Computed values

Crystal; Space group; System; Functional; Remark; Highest-frequency Γ mode without LO–TO splitting [cm-1]
tetragonal YZrIr2Al; No. 119; -; MACE-MPA-0 (machine-learned potential); without LO-TO splitting; 311
tetragonal ordered Hg0.8Zn0.2S; No. 119; same cell size and shape as Cd4ZnS5; GGA-PBEsol; without LO-TO splitting; 292
monoclinic Ca2Zn2SeTe3; No. 8; -; PET-MAD-S 1.6 (machine-learned potential); without LO-TO splitting; 234
trigonal TlLaHgBr6; No. 149; under an applied pressure of 1 GPa; GGA-PBEsol; without LO-TO splitting; 165
tetragonal ordered Hf0.5Zr1.5Pd; No. 99; under an applied pressure of 4 GPa; SevenNet-0 (machine-learned potential); without LO-TO splitting; 209
tetragonal ordered In0.5Al0.5Sb; No. 115; (001) plane strained biaxially by -0.8%; PET-MAD-S 1.6+D3(BJ) (machine-learned potential); without LO-TO splitting; 327
hexagonal ZrHf2B6; No. 191; -; GGA-PBEsol; without LO-TO splitting; 817
Ba2NiHg; R3m; on the lattice of Ba2NiZn; PET-OMat-S (machine-learned potential); without LO-TO splitting; 184